With MACE-MPA-0 (machine-learned potential), we obtain for CaZnO₂ (No. 160) a C44 of 12.30 GPa, a VRH Poisson's ratio of 0.390, a longitudinal wave speed c_L in a polycrystal of 5.569 km/s, an isotropic aggregate V_S of 2.368 km/s and a Debye temperature derived from elastic moduli of 321.7 K.
Calculations on AlIn2GaO6 (R3) with MACE-MPA-0 (machine-learned potential) yield a C44 of 72.90 GPa, a VRH Poisson's ratio of 0.291, a longitudinal wave speed c_L in a polycrystal of 6.582 km/s, an isotropic aggregate V_S of 3.571 km/s and a Debye temperature derived from elastic moduli of 533.4 K.
Calculations on CdZn₄S₄Se (No. 160) with Stillinger-Weber (force field) yield a C44 of 30.47 GPa.
With PET-OMAD-S (machine-learned potential), we obtain for Ir₂GaPb (No. 187) a C44 of 87.31 GPa and a VRH Poisson's ratio of 0.398.
With GGA-PBE, we obtain for Ga₃As₂Bi (No. 119) a C44 of 33.82 GPa, a VRH Poisson's ratio of 0.260, a longitudinal wave speed c_L in a polycrystal of 3.850 km/s, an isotropic aggregate V_S of 2.192 km/s and a Debye temperature derived from elastic moduli of 242.4 K.
Calculations on FePtPd (P3m1) with PET-OMat-S (machine-learned potential) (remark: not the ground state) yield a C44 of 58.65 GPa, a VRH Poisson's ratio of 0.312, a longitudinal wave speed c_L in a polycrystal of 4.370 km/s, an isotropic aggregate V_S of 2.284 km/s and a Debye temperature derived from elastic moduli of 312.0 K.
With PET-OMat-S (machine-learned potential), we obtain for Ta₂W₄CN₅ (No. 156) a C44 of 257.7 GPa, a VRH Poisson's ratio of 0.243, a longitudinal wave speed c_L in a polycrystal of 6.456 km/s, an isotropic aggregate V_S of 3.761 km/s and a Debye temperature derived from elastic moduli of 566.5 K.
With PET-MAD-S 1.6 (machine-learned potential), we obtain for Cs₂NaI₃ (No. 164) a C44 of 9.39 GPa.